Computed values

r2SCAN+rVV10 predicts that the reaction O-W(NtBu)2(NMe2)* + O3 → O-W(NtBu)2(NMeCH2-OOOH)* (oxidant's insertion; following O-H* + W(NtBu)2(NMe2)2 → O-W(NtBu)2(NMe2)* + HNMe2; the grafted W is bonded to one O of the surface) on α-cristobalite SiO₂(101) with single silanols (one OH per surface Si) at 4.9 per nm² (slab model with a 1.63 nm² lateral cell) has a length of the newly formed C-O bond in the product of 1.44 Å and a length of the newly formed H-O bond in the product of 0.97 Å.